Computed values

According to TASK, an O vacancy with added F near the interface of amorphous ZrO2 on amorphous Al2O3 (5.2 Å into the amorphous Al2O3 from interface 1) (remark: one site in one model; one charge is only metastable; the glass itself may hold the carrier; involves a charge at which the stack's own anions bond to each other; the same calculation in HSE06 missed its lab check) has a +3/+2 trap level above the valence band edge of amorphous ZrO<sub>2</sub> of -0.14 eV.